formula	case	functional	remark	standard Gibbs energy change at 25 °C [kJ/mol]
aqueous conversion of [HfF3(H2O)5]⁺ (dodecahedral, singlet) to [HfF3(H2O)4]⁺ (capped trigonal prismatic, singlet)	water gained or lost referenced to the liquid	LC-ωPBE-D3(BJ)/SMD//B3LYP-D4 with no outer waters	not checked against measurements; a structure keeps a stray imaginary mode	-4.2
aqueous conversion of [Cu(C5H7NO4)(H2O)]⁻ (distorted T-shaped, singlet, ligand bound by 1 amine N and 1 carboxyl O) to [Cu(C5H7NO4)(H2O)3]⁻ (tetrahedral, singlet, ligand bound by 1 amine N)	balanced by liquid water; ligand, in any protonation state: L-glutamate	ωB97M-V/SMD//B3LYP-D4 with no outer waters	not checked against measurements	25.2
aqueous conversion of [Bi(OH)2(H2O)4]⁺ (roughly octahedral, singlet) to [Bi(OH)2(H2O)3]⁺ (square pyramidal, singlet)	water gained or lost referenced to the liquid	r2SCAN-D4/SMD//B3LYP-D4 with no outer waters	not checked against measurements	-11.0
the aqueous conversion of [Sb(H2SiO4)(OH)2(H2O)]⁻ (seesaw, singlet, ligand bound by 1 O, protonated at O ×2) to [Sb(H2SiO4)(OH)2]⁻ (trigonal pyramidal, singlet, ligand bound by 1 O, protonated at O ×2)	balanced by liquid water; ligand, in any protonation state: silicate	ωB97M-V/SMD//B3LYP-D4 with no outer waters	not checked against measurements	-0.1
aqueous conversion of [Al(C5H7O2)(OH)(H2O)3]⁺ (octahedral, singlet, ligand bound by 2 carbonyl O) to [Al(C5H7O2)(OH)(H2O)2]⁺ (trigonal bipyramidal, singlet, ligand bound by 2 carbonyl O)	balanced by liquid water; ligand, in any protonation state: acetylacetonate	PBE0-D3(BJ)/SMD//B3LYP-D4 with no outer waters	not checked against measurements	6.7
aqueous conversion of [Zn(C2H6O7P2)(H2O)4] (octahedral, singlet, ligand bound by 2 phosphoryl O, protonated at alcohol O and phosphoryl O ×2) to [Zn(C2H6O7P2)(H2O)4] (trigonal bipyramidal, singlet, ligand bound by 1 phosphoryl O, protonated at alcohol O and phosphoryl O ×2)	ligand, in any protonation state: 1-hydroxyethane-1,1-diphosphonate	r2SCAN-D4/SMD//B3LYP-D4 with no outer waters	not checked against measurements	5.9
aqueous conversion of [Ge(C4H4O6)(OH)3(H2O)]⁻ (octahedral, singlet, ligand bound by 1 alcohol O and 1 carboxyl O, protonated at alcohol O and carboxyl O) to [Ge(C4H4O6)(OH)3]⁻ (trigonal bipyramidal, singlet, ligand bound by 1 alcohol O and 1 carboxyl O, protonated at alcohol O and carboxyl O)	balanced by liquid water; ligand, in any protonation state: L-tartrate	ωB97M-V/SMD//B3LYP-D4 with 12 explicit outer waters and a learned potential's vibrations	not checked against measurements; unsure by about 10 kJ/mol	15.0
aqueous conversion of [In(C2H3O2)(H2O)5]²⁺ (octahedral, singlet, ligand bound by 1 carboxyl O) to [In(C2H3O2)(H2O)4]²⁺ (octahedral, singlet, ligand bound by 2 carboxyl O)	balanced by liquid water; ligand, in any protonation state: acetate	PBE0-D3(BJ)/SMD//B3LYP-D4 with no outer waters	not checked against measurements	11.8
aqueous conversion of [Ta(CHO2)(OH)4(H2O)] (distorted octahedral, singlet, ligand bound by 1 carboxyl O) to [Ta(CHO2)(OH)4] (octahedral, singlet, ligand bound by 2 carboxyl O)	balanced by liquid water; ligand, in any protonation state: formate	LC-ωPBE-D3(BJ)/SMD//B3LYP-D4 with no outer waters	not checked against measurements	11.8
aqueous conversion of [Hf(NO3)(OH)(H2O)5]²⁺ (dodecahedral, singlet, ligand bound by 2 O) to [Hf(NO3)(OH)(H2O)4]²⁺ (pentagonal bipyramidal, singlet, ligand bound by 2 O)	balanced by liquid water; ligand, in any protonation state: nitrate	ωB97M-V/SMD//B3LYP-D4 with no outer waters	not checked against measurements	-3.8
aqueous conversion of [In(C5H7O2)(OH)(H2O)3]⁺ (octahedral, singlet, ligand bound by 2 carbonyl O) to [In(C5H7O2)(OH)(H2O)4]⁺ (pentagonal bipyramidal, singlet, ligand bound by 2 carbonyl O)	balanced by liquid water; ligand, in any protonation state: acetylacetonate	PBE0-D3(BJ)/SMD//B3LYP-D4 with no outer waters	not checked against measurements	23.2
aqueous conversion of [NbO(C5H7O2)(OH)2(H2O)] (distorted octahedral, singlet, ligand bound by 2 carbonyl O) to [NbO(C5H7O2)(OH)2] (square pyramidal, singlet, ligand bound by 2 carbonyl O)	balanced by liquid water; ligand, in any protonation state: acetylacetonate	ωB97M-V/SMD//B3LYP-D4 with no outer waters	not checked against measurements	12.1
aqueous conversion of [Hg(NO3)(H2O)5]⁺ (octahedral, singlet, ligand bound by 1 O) to [Hg(NO3)(H2O)3]⁺ (trigonal bipyramidal, singlet, ligand bound by 2 O)	balanced by liquid water; ligand, in any protonation state: nitrate	LC-ωPBE-D3(BJ)/SMD//B3LYP-D4 with no outer waters	not checked against measurements	-9.0
formation of trigonal bipyramidal [WO2(OH)2(H2O)] (singlet) from distorted octahedral [WO2(OH)2(H2O)2] (singlet) in water	water gained or lost referenced to the liquid	ωB97M-V/SMD//B3LYP-D4 with no outer waters	not checked against measurements	1.0
aqueous conversion of [La(OH)2(H2O)5]⁺ (distorted pentagonal bipyramidal, singlet) to [La(OH)2(H2O)3]⁺ (square pyramidal, singlet)	water gained or lost referenced to the liquid	LC-ωPBE-D3(BJ)/SMD//B3LYP-D4 with no outer waters	not checked against measurements	-17.5
aqueous conversion of [SiO(C2H5O2)(OH)2]⁻ (tetrahedral, singlet, ligand bound by 1 alcohol O, protonated at alcohol O) to [Si(C2H5O2)(OH)4]⁻ (trigonal bipyramidal, singlet, ligand bound by 1 alcohol O, protonated at alcohol O)	balanced by liquid water; ligand, in any protonation state: ethylene glycol	r2SCAN-D4/SMD//B3LYP-D4 with no outer waters	not checked against measurements	22.6
aqueous conversion of [Zn(CH5N)(H2O)5]²⁺ (octahedral, singlet, ligand bound by 1 amine N) to [Zn(CH5N)(H2O)3]²⁺ (tetrahedral, singlet, ligand bound by 1 amine N)	balanced by liquid water; ligand, in any protonation state: methylamine	ωB97M-V/SMD//B3LYP-D4 with no outer waters	not checked against measurements	16.2
aqueous conversion of [Bi(NH3)2(H2O)6]³⁺ (dodecahedral, singlet) to [Bi(NH3)2(H2O)5]³⁺ (pentagonal bipyramidal, singlet)	water gained or lost referenced to the liquid	ωB97M-V/SMD//B3LYP-D4 with 12 explicit outer waters and a learned potential's vibrations	not checked against measurements; unsure by about 10 kJ/mol	15.0
aqueous conversion of [Fe(C2H3O2)(H2O)5]²⁺ (octahedral, sextet, ligand bound by 1 carboxyl O) to [Fe(C2H4O2)(OH)(H2O)4]²⁺ (octahedral, sextet, ligand bound by 1 carboxyl O, protonated at carboxyl O)	balanced by liquid water; ligand, in any protonation state: acetate	ωB97M-V/SMD//B3LYP-D4 with no outer waters	not checked against measurements	0.2
aqueous conversion of [Ga(NO2)(H2O)5]²⁺ (octahedral, singlet, ligand bound by 1 O) to [Ga(NO2)(H2O)5]²⁺ (octahedral, singlet, ligand bound by 1 N)	ligand, in any protonation state: nitrite	r2SCAN-D4/SMD//B3LYP-D4 with no outer waters	not checked against measurements	11.7
aqueous conversion of [Si(C2O4)2(OH)(H2O)]⁻ (octahedral, singlet, ligand bound by 4 carboxyl O) to [Si(C2O4)2(OH)]⁻ (trigonal bipyramidal, singlet, ligand bound by 4 carboxyl O)	balanced by liquid water; ligand, in any protonation state: oxalate	r2SCAN-D4/SMD//B3LYP-D4 with no outer waters	not checked against measurements	-2.4
the aqueous conversion of [Sr(H2O)9]²⁺ (tricapped trigonal prismatic, singlet) to [Sr(H2O)8]²⁺ (square antiprismatic, singlet)	balanced by liquid water	PBE0-D3(BJ)/SMD//B3LYP-D4 with no outer waters	not checked against measurements	-2.7
aqueous conversion of [CoCl(OH)(H2O)4]⁺ (octahedral, singlet) to [CoCl(OH)(H2O)4]⁺ (octahedral, quintet)	-	LC-ωPBE-D3(BJ)/SMD//B3LYP-D4 with no outer waters	not checked against measurements; a closed shell was kept, though an open one is lower; a species may have a lower form	5.1
aqueous conversion of [Hg(NH3)3(H2O)2]²⁺ (trigonal bipyramidal, singlet) to [Hg(NH3)3]²⁺ (T-shaped, singlet)	water gained or lost referenced to the liquid	LC-ωPBE-D3(BJ)/SMD//B3LYP-D4 with no outer waters	not checked against measurements	-10.6
aqueous conversion of [Zr(C2O4)(H2O)6]²⁺ (dodecahedral, singlet, ligand bound by 2 carboxyl O) to [Zr(C2O4)(H2O)5]²⁺ (capped trigonal prismatic, singlet, ligand bound by 2 carboxyl O)	balanced by liquid water; ligand, in any protonation state: oxalate	ωB97M-V/SMD//B3LYP-D4 with no outer waters	not checked against measurements	13.4
the aqueous conversion of [Ru(C4H13N3)(H2O)3]³⁺ (octahedral, doublet, ligand bound by 3 amine N) to [Ru(C4H14N3)(OH)(H2O)3]³⁺ (octahedral, doublet, ligand bound by 2 amine N, protonated at amine N)	balanced by liquid water; ligand, in any protonation state: diethylenetriamine	ωB97M-V/SMD//B3LYP-D4 with 12 explicit outer waters and a learned potential's vibrations	not checked against measurements; unsure by about 10 kJ/mol	28.0
aqueous conversion of [Cd(NO3)(H2O)5]⁺ (distorted pentagonal bipyramidal, singlet, ligand bound by 2 O) to [Cd(NO3)(H2O)5]⁺ (octahedral, singlet, ligand bound by 1 O)	ligand, in any protonation state: nitrate	PBE0-D3(BJ)/SMD//B3LYP-D4 with no outer waters	not checked against measurements	3.5
aqueous conversion of [MoO2(C6H5O2)(OH)(H2O)] (distorted octahedral, singlet, ligand bound by 1 phenolic O and 1 phenolic OH, protonated at coordinated phenolic O) to [MoO2(C6H5O2)(OH)(H2O)2] (octahedral, singlet, ligand bound by 1 phenolic O, protonated at phenolic O)	balanced by liquid water; ligand, in any protonation state: catecholate	PBE0-D3(BJ)/SMD//B3LYP-D4 with no outer waters	not checked against measurements	18.9
the aqueous conversion of [ZnF(OH)(H2O)3] (trigonal bipyramidal, singlet) to [ZnF(OH)(H2O)4] (octahedral, singlet)	balanced by liquid water	ωB97M-V/SMD//B3LYP-D4 with no outer waters	not checked against measurements	12.6
aqueous conversion of [GaCl(H2O)5]²⁺ (octahedral, singlet) to [GaCl(H2O)4]²⁺ (trigonal bipyramidal, singlet)	water gained or lost referenced to the liquid	r2SCAN-D4/SMD//B3LYP-D4 with no outer waters	not checked against measurements	31.0
aqueous conversion of [Cu(NH3)(OH)(H2O)3]⁺ (square pyramidal, doublet) to [Cu(NH3)(OH)(H2O)2]⁺ (square planar, doublet)	water gained or lost referenced to the liquid	PBE0-D3(BJ)/SMD//B3LYP-D4 with no outer waters	not checked against measurements	-0.1
aqueous conversion of [WO(C4H4O5)(OH)2] (distorted octahedral, singlet, ligand bound by 1 alcohol O and 2 carboxyl O, protonated at carboxyl O) to [WO2(C4H5O5)(OH)(H2O)] (octahedral, singlet, ligand bound by 1 alcohol O and 1 carboxyl O, protonated at carboxyl O ×2)	balanced by liquid water; ligand, in any protonation state: L-malate	LC-ωPBE-D3(BJ)/SMD//B3LYP-D4 with no outer waters	not checked against measurements	17.4